Computed values

- monoclinic MgCdHgZnSe₄ (Pm, monoclinic): HSE density 5.547 g cm⁻³, mean nearest-neighbour distance 2.546 Å, unit-cell parameter a 5.984 Å, b-axis lattice constant 4.238 Å, unit-cell parameter c 8.484 Å, β (conventional cell) 90.01 °
- tetragonal Ga₂ZnGeN₄ (I4̄, tetragonal): HSE density 6.104 g cm⁻³, mean nearest-neighbour distance 1.908 Å, unit-cell parameter a 4.485 Å, unit-cell parameter c 9.021 Å, ⟨d⟩ from the Ga site to its 4 NNs 1.947 Å
- monoclinic Be₅NbO₆ (C2/m, monoclinic): r²SCAN density 4.098 g cm⁻³, mean nearest-neighbour distance 1.662 Å, unit-cell parameter a 4.544 Å, b-axis lattice constant 9.570 Å, unit-cell parameter c 4.481 Å, β (conventional cell) 103.3 °
- monoclinic Rb₄Pd₂Se₃S (Cm, monoclinic): r²SCAN density 4.745 g cm⁻³, mean nearest-neighbour distance 2.851 Å, unit-cell parameter a 8.480 Å, b-axis lattice constant 10.08 Å, unit-cell parameter c 7.535 Å, β (conventional cell) 116.4 °
- rhombohedral ordered Sb₀.₅As₀.₅Bi₃ (R3m, rhombohedral): r²SCAN density 8.646 g cm⁻³, mean nearest-neighbour distance 2.894 Å, unit-cell parameter a 8.860 Å, unit-cell parameter c 12.29 Å, Bi-site bond distance averaged over the first neighbor shell 3.000 Å
- orthorhombic ordered Ga₀.₂₅Al₀.₇₅Sb (Amm2, orthorhombic): r²SCAN density 4.514 g cm⁻³, mean nearest-neighbour distance 2.667 Å, unit-cell parameter a 4.364 Å, b-axis lattice constant 8.723 Å, unit-cell parameter c 12.32 Å, ⟨d⟩ from the Sb site to its 4 NNs 2.670 Å
- cubic Pb₂AlNbO₆ (Fm3̄m, cubic): HSE density 8.732 g cm⁻³, mean nearest-neighbour distance 2.103 Å, unit-cell parameter a 7.827 Å, Pb–neighbour distance averaged over the 12 closest atoms 2.767 Å
- tetragonal SrHfPdAs₂ (I4̄m2, tetragonal): r²SCAN density 7.560 g cm⁻³, mean nearest-neighbour distance 2.786 Å, unit-cell parameter a 4.126 Å, unit-cell parameter c 13.48 Å, ⟨d⟩ from the Pd site to its 8 NNs 2.776 Å
- MgCuAl (I4mm): r²SCAN density 4.063 g cm⁻³, mean nearest-neighbour distance 2.594 Å, unit-cell parameter a 2.979 Å, unit-cell parameter c 10.58 Å, ⟨d⟩ from the Cu site to its 12 NNs 2.747 Å
- tetragonal Mg₂CuAgSb₂ (P4̄m2, tetragonal): r²SCAN density 6.014 g cm⁻³, mean nearest-neighbour distance 2.715 Å, Ag–neighbour distance averaged over the 8 closest atoms 2.798 Å, Cu–neighbour distance averaged over the 8 closest atoms 2.703 Å
- monoclinic Pt₆Cd₃Ag (Pm, monoclinic): GGA-PBEsol density 16.73 g cm⁻³, mean nearest-neighbour distance 2.809 Å, unit-cell parameter a 4.909 Å, b-axis lattice constant 2.840 Å, unit-cell parameter c 11.61 Å, β (conventional cell) 97.94 °
- rhombohedral VW (R3̄m, rhombohedral), superlattice, 4/4 stacking: r²SCAN density 13.34 g cm⁻³, mean nearest-neighbour distance 2.558 Å, unit-cell parameter a 4.388 Å, unit-cell parameter c 21.03 Å, W–neighbour distance averaged over the 8 closest atoms 2.683 Å, V–neighbour distance averaged over the 8 closest atoms 2.653 Å